Computed values

monoclinic Cs2SiH2F4(010) slab (C2/m), film 8.8 angstroms in thickness
functional: hybrid DFT (HSE06)
remark: doubtful: it includes the strain energy of another functional's geometry
γ_surf: 0.4 J/m²

Al6PAs5 (C2), (100) surface, 12.0 Å film
functional: hybrid DFT (HSE06)
γ_surf: 0.8 J/m²

tetragonal In3GaP4(100) slab (I-42m), film 14.4 angstroms in thickness
functional: DFT (PBEsol)
γ_surf: 1.0 J/m²

Ta3WMo2 (P4/mmm), (110) surface, 9.0 Å film
functional: PET-MAD-S 1.6 (machine-learned potential)
γ_surf: 2.9 J/m²

cubic Zr3Sn(111) slab (Pm-3m), film 12.7 angstroms in thickness
functional: hybrid DFT (HSE06)
remark: doubtful: it includes the strain energy of another functional's geometry
γ_surf: 1.5 J/m²

orthorhombic La2WN4(001) slab (Fddd), film 9.8 angstroms in thickness
functional: BEEF-vdW
remark: doubtful: it includes the strain energy of another functional's geometry
γ_surf: 1.0 J/m²

orthorhombic TaIr2(010) slab (Cmmm), film 18.0 angstroms in thickness
functional: BLYP
remark: doubtful: it includes the strain energy of another functional's geometry
γ_surf: 2.7 J/m²

Sc2Se (P63/mmc), (10-11) surface, 8.9 Å film
functional: HSE12s
remark: doubtful: it includes the strain energy of another functional's geometry
γ_surf: 0.9 J/m²

monoclinic Ti2W2C3(001) slab (C2/m), film 10.3 angstroms in thickness
functional: hybrid DFT (HSE06)
remark: doubtful: it includes the strain energy of another functional's geometry
γ_surf: 2.9 J/m²

rhombohedral Mg3Hf2(11-20) slab (R-3m), film 6.3 angstroms in thickness
functional: PET-MAD-S 1.6 (machine-learned potential)
γ_surf: 1.4 J/m²

Rb2Hg2SnI4 (I4/mmm), (101) surface, 18.8 Å film
functional: DFT (r2SCAN)
γ_surf: 0.1 J/m²

RhSb (Pnma), (001) surface, 6.3 Å film
functional: hybrid DFT (HSE06)
remark: doubtful: it includes the strain energy of another functional's geometry
γ_surf: 1.1 J/m²

monoclinic Sc6Sb5Se(010) slab (C2/m), film 6.1 angstroms in thickness
functional: r²SCAN+D3(BJ)-ATM
γ_surf: 1.3 J/m²

Heusler TiCo2Sn (Fm-3m), (110) surface, 6.4 Å film
functional: SevenNet-l3i5 (machine-learned potential)
γ_surf: 1.3 J/m²

CdHg2SeTe2 (Imm2), (100) surface, 6.8 Å film
functional: hybrid DFT (HSE06)
remark: doubtful: it includes the strain energy of another functional's geometry
γ_surf: 0.2 J/m²

tetragonal MgVGe(100) slab (P4/nmm), film 9.5 angstroms in thickness
functional: DFT (r2SCAN)
remark: doubtful: it includes the strain energy of another functional's geometry
γ_surf: 1.6 J/m²

tetragonal PdAuIn2(110) slab (P4/mmm), film 7.0 angstroms in thickness
functional: BEEF-vdW
remark: doubtful: it includes the strain energy of another functional's geometry
γ_surf: 0.4 J/m²

rhombohedral Ir4Rh(10-11) slab (R-3m), film 7.0 angstroms in thickness
functional: vdW-DF-C09
remark: doubtful: it includes the strain energy of another functional's geometry
γ_surf: 3.9 J/m²

tetragonal ZrCo2As2(100) slab (P4/nmm), film 5.9 angstroms in thickness
functional: MACE-MPA-0 (machine-learned potential)
γ_surf: 1.1 J/m²

monoclinic InSb3Se6(010) slab (P21/m), film 8.2 angstroms in thickness
functional: N12
remark: doubtful: it includes the strain energy of another functional's geometry
γ_surf: 0.1 J/m²

orthorhombic MgCd2SSe2(100) slab (Cmc21), film 6.3 angstroms in thickness
functional: r²SCAN+D4
remark: doubtful: it includes the strain energy of another functional's geometry
γ_surf: 0.5 J/m²

hexagonal Zr3CuAl3Si2(10-10) slab (P-62m), film 17.4 angstroms in thickness
functional: DFT (r2SCAN)
γ_surf: 1.8 J/m²

hexagonal V2W(10-10) slab (P63/mmc), film 4.2 angstroms in thickness
functional: r²SCAN+SOC
γ_surf: 3.2 J/m²

hexagonal TiNbSi(10-10) slab (P-62m), film 5.9 angstroms in thickness
functional: DFT (r2SCAN)
γ_surf: 2.7 J/m²

NbPdSi (Pnma), (110) surface, 4.9 Å film
functional: DFT (r2SCAN)
γ_surf: 2.2 J/m²

rhombohedral ZnInAsSe(11-20) slab (R3m), film 8.3 angstroms in thickness
functional: DFT (r2SCAN)
γ_surf: 0.5 J/m²

orthorhombic LaPTe(010) slab (Pnma), film 8.0 angstroms in thickness
functional: DFT (PBEsol)
γ_surf: 0.8 J/m²

Nb2RuCo3 (P63/mmc), (10-10) surface, 8.2 Å film
functional: PET-OMat-S (machine-learned potential)
γ_surf: 2.4 J/m²

La5AgZn4 (P4/mmm), (110) surface, 10.5 Å film
functional: PET-OMat-S (machine-learned potential)
remark: doubtful: the cells may differ in a second way, such as a distortion that only some of them made, so their differences needn't come from the stated change
γ_surf: 0.6 J/m²

La2IrAg (R-3m), (11-20) surface, 4.2 Å film
functional: hybrid DFT (HSE06)
remark: doubtful: it includes the strain energy of another functional's geometry
γ_surf: 0.8 J/m²

Ba2AuP (R3m), (11-20) surface, 4.6 Å film
functional: HISS+SOC
remark: doubtful: it includes the strain energy of another functional's geometry
γ_surf: 0.5 J/m²

orthorhombic PbSnS2(100) slab (Pmmn), film 4.1 angstroms in thickness
functional: DFT (PBEsol)
γ_surf: 0.2 J/m²